Computed values

[mBJ] Li2BaSrBi2 (P-3m1): mBJ-calculated energy gap Eg = 0.96 eV